[transition-state theory on optB88-vdW//r2SCAN+rVV10] bare C54-TiSi2(001), reaction Hf(NMe2)4 → Hf(NMe2)3* + NMe2* (Hf(NMe2)4 = tetrakis(dimethylamido)hafnium) at a full inhibitor layer of (dimethylamino)trimethylsilane (bound by SiMe3(NMe2) → SiC3H9* + C2H6N*; 1.3 per nm²), less one molecule per cell,, 1.57 nm² cell, gas at 10 Pa (remark: not checked against measurements; the product can fall back, so it assumes a further step that takes 1 s; the slab has a lower form; with estimated vibrations): log10 of the site-normalised net rate (s⁻¹) at 150 °C, parallel reactions not considered = 3.4, log10 of the site-normalised net rate (s⁻¹) at 250 °C, parallel reactions not considered = 3.1, log10 of the site-normalised net rate (s⁻¹) at 350 °C, parallel reactions not considered = 2.8
[ωB97M-V/SMD//B3LYP-D4] the aqueous oxidation of the Si-H bond of Si(GeH3)(SiH3)(OH)-H (a cluster model of SiGe) by HO2⁻, 3 further explicit waters, etchant at 1 mol/L, multistep oxidation (remark: this method missed its lab check): Gibbs free energy of activation ΔG‡ at 25 °C for the greatest climb from the reactants or any previously reached minimum = 63.8 kJ mol⁻¹, log10 of the reaction rate per bond in 1/s from the Eyring equation at 25 °C with 1 M etchant = 1.6, common logarithm of the per-bond second-order rate constant k2 in L mol⁻¹ s⁻¹ (Eyring theory, 25 °C, infinite dilution) = 3.8
[transition-state theory with Eckart tunneling on PW6B95-D3(BJ)//ωB97X-D3(BJ)] the gas-phase protolysis Rh(CH2CHCH2)3 + CH3CH(CH3)OH → Rh(CH3CH(CH3)O)(CH2CHCH2)2 + CH3CHCH2 (remark: the same calculation in ωB97M-V missed its lab check on rates): log₁₀[k∞(100 °C)/(cm³ molec⁻¹ s⁻¹)] = -24.3, log₁₀[k∞(200 °C)/(cm³ molec⁻¹ s⁻¹)] = -22.6, log₁₀[k∞(300 °C)/(cm³ molec⁻¹ s⁻¹)] = -21.5, log₁₀[k∞(400 °C)/(cm³ molec⁻¹ s⁻¹)] = -20.7
[optB88-vdW//rev-vdW-DF2] AlH(CH₃)Br adsorbate on the Al/Sc-terminated Al₃Sc(111) facet (remark: the same calculation in rev-vdW-DF2 missed its lab check; some starts fell apart, so it may be short-lived): adsorption energy (negative values indicate binding) = -1.78 eV, energy of formation from Al(s), HBr(g), CH₄(g) and H₂(g) = -2.01 eV
[HSE06 ΔSCF on r2SCAN+rVV10 geometries] amorphous Al2O3 with 7.2 OH per nm², Br atom (bonded to Hf; one of 3 alike) of intact adsorbed HfBr4, coverage 0.90 per nm² (remark: not checked against measurements; one small patch, and a learned potential made the glass; the surface is metastable, as it has a lower form; a bond of the surface opens): Br 3d5/2 core-level shift with respect to Hf-bound Br in gaseous HfBr₄ = -3.03 eV
[optB88-vdW//rev-vdW-DF2] (110)-oriented Rh₂Si surface (space group Pnma, orthorhombic), outer planes as cut: Rh/Si/Si/Rh at depths of 0.0/0.2/0.4/0.6 Å, axes: 5.5 × 3.9 × 7.4 Å (remark: not checked against measurements): workfunction = 4.8 eV
[HSE06 on r2SCAN geometries] amorphous In-Ga-O with In:Ga = 1:1, O atom (bonded to 4 In at 2.10 to 2.16 Å), defect-free, melt-quenched sample 1 (remark: such values missed their lab check; a learned potential made the glass; the sign means little, as η is near 1): C_Q(¹⁷O) = 1.48 MHz
[r2SCAN] Cu substituting for Ru at the metastable form of the coincidence interface of RuAl(110) with O-terminated α-quartz SiO2(0001), interfacial solute density of one atom per 1.26 nm², 10:6 surface cells in coincidence at 0°, SiO₂ side strained by 1.1% and -1% (remark: this method missed its lab check; an idealized interface, with no sites tried inside the SiO2; the partner has distorted; the clean interface may be only metastable; the fracture surfaces are metastable; the host has moments that may be an artifact; the interface was relaxed in a higher electronic state; the conductor would break within itself first; the bare oxygen-rich face may have a lower form): Rice-Wang change in cleavage work per impurity atom (negative when embrittling), impurity left on the RuAl side of the cleaved interface = 0.50 eV, ΔW_sep (solute on the RuAl fracture surface) = 0.06 J m⁻²
[RPBE + Boltzmann transport with electron-phonon scattering] Heusler LuCu₂In (space group Fm3̄m, cubic) (remark: the same calculation in r2SCAN missed its lab check on Hall coefficients for a constant mean free path; may not be converged; the functionals disagree on the Hall coefficient's sign): normal Hall coefficient at 295 K (low field, negative for n-type conduction) = -0.183 ×10⁻¹⁰ m³/C, phonon-limited Hall mobility μH at 295 K = 1.2 cm2/V·s
[r2SCAN+rVV10] TiO₂ (amorphous), one H2O molecule, at the transition state in the bottleneck of one simulation cell, centered 1.88 Å from the nearest atom of the unperturbed glass, shortest contact H···O 1.32 Å (remark: a learned potential made the glass; for the intact gas, which may also react with the glass; the gas reacts beyond the saddle; a lower path may be missing): 7th highest harmonic normal-mode frequency of the gas species with the glass network fixed = 460 1/cm, 8th highest harmonic normal-mode frequency of the gas species with the glass network fixed = 400 1/cm
[r2SCAN + a Boltzmann size-effect model] L21 Rh₂CuSn, (111)-oriented single crystal, current direction [101̄], completely diffuse boundary scattering at the surfaces (remark: not checked against measurements; its bulk resistivity comes from a calculation that missed its lab check): line resistivity at 295 K (5 nm CD, aspect ratio 1) = 34.7 μΩ-cm, line resistivity at 295 K (10 nm CD, aspect ratio 1) = 19.8 μΩ-cm, line resistivity at 295 K (20 nm CD, aspect ratio 1) = 12.2 μΩ-cm
[r2SCAN ΔSCF] amorphous Ga-Zn oxide (Ga:Zn = 5:1), O atom (of a hydroxyl; neighbours Ga at 1.88 Å (which has 4 O), Ga at 1.99 Å (5 O); H at 0.974 Å; 0.97 Å from the defect) at an O vacancy holding two H (charge +2; as one H on metal and a hydroxyl; the missing O was bonded to 3 Ga; nearest metals Ga at 1.8 Å, Ga at 1.9 Å, Ga at 2.2 Å, Ga at 3.4 Å and Ga at 3.7 Å) (remark: a learned potential made the glass; without the cell's charged background, about 0.2 eV higher per unit of positive charge): core-electron binding energy shift ΔCEBE of O 1s from the O mean in the defect-free film = 1.66 eV
[r2SCAN] amorphous multicomponent oxide with In, Ga and Zn cations in a mole ratio of 4:1:1, O atom (bonded to 4 In; 2.74 Å from the defect) at an O vacancy holding one H (charge -1; as H on metal; the missing O was bonded to 3 In and 1 Ga; nearest metals In at 1.6 Å, In at 1.7 Å, In at 2.5 Å, In at 3.3 Å and In at 3.4 Å) (remark: such values missed their lab check; a learned potential made the glass; it may ionize in a larger cell; metals trap two of the electrons, and in HSE06 such forms are almost never as stable as charge +1): C_Q(¹⁷O) = -2.94 MHz, asymmetry ηQ of the quadrupole coupling tensor = 0.68
[optB88-vdW//rev-vdW-DF2] Al(N(CH3)2)(CH3)2 adsorbed on Mo(110) (remark: the same calculation in rev-vdW-DF2 missed its lab check on binding energies; some starts fell apart, so it may be short-lived): adsorption free energy in the harmonic approximation at 200 °C and 10 Pa = -0.97 eV, adsorption free energy in the harmonic approximation at 300 °C and 10 Pa = -0.66 eV, adsorption free energy in the harmonic approximation at 400 °C and 10 Pa = -0.36 eV
[r2SCAN on r2SCAN+rVV10 geometries] amorphous HfO2 with 6.7 F per nm², intact adsorbed aniline, coverage 0.84 per nm² (remark: one small patch, and a learned potential made the glass; the surface is metastable, as it has a lower form): ΔVL on adsorption with respect to the adsorbate-free substrate = -0.91 eV
[ωB97X-D3(BJ)] transition state of the gas-phase abstraction Pt(MeCp)(CH3)3 + OH → Pt(cyclo[C(CH2)CHCHCHCH])(CH3)3 + H2O, doublet-state reaction: absolute value of the imaginary frequency = 827 1/cm, sum of Hirshfeld charges on the atoms of the first reactant = 0.11 e, net spin population on the first reactant fragment = 0.35